DFT results

When substitutional Zn neighboring an interstitial F atom (Zn_Si–F_i) in diamond cubic Si (lowest-energy structure taken separately for each charge) is calculated with DD-r2SCAN, the E(0/1−) - E_VBM is 0.42 eV, the pressure coefficient of the (0/-1) transition level relative to the valence band maximum is 0 meV/GPa and the d[EC − ε(0/-1)]/dP is -17 meV/GPa.

We ran DFT (r2SCAN) on F replacing O neighboring Lu replacing Hf (FO–LuHf) in baddeleyite-type HfO2 (lowest-energy structure taken separately for each charge) (remark: one charge would lose its carrier to a band; not checked against measurements) and found that its E(0/1−) - E_VBM is 4.80 eV, its pressure coefficient of the (0/-1) transition level relative to the valence band maximum is 19 meV/GPa and its d[EC − ε(0/-1)]/dP is -14 meV/GPa.

When the ligand redistribution GeH4(g) + SiCl4(g) → GeH3Cl(g) + SiHCl3(g) is calculated with PW6B95-D3(BJ)//ωB97X-D3(BJ) (remark: not checked against measurements), the heat of reaction ΔH at 298 K is 19.9 kJ mol⁻¹.

We ran rev-vdW-DF2 on the band of the O-H stretch of hydrogen-bonded OH bonded to Si (the lower in wavenumber of 2 such; one mode per cell) at the reacting site after the step Si-O-H* + HfCl4 → Si-O-HfCl3* + HCl (earlier: SiCl4 binds at O-H and loses Cl as HCl, then H2O replaces the grafted group's Cl with OH, releasing HCl (three times)) on OH-terminated α-cristobalite SiO2(101) with 4.9 single Si-OH groups per nm² (cell area 1.6 nm²) (remark: the product may have lower forms) and found that its average length of the stretching bonds is 0.996 Å.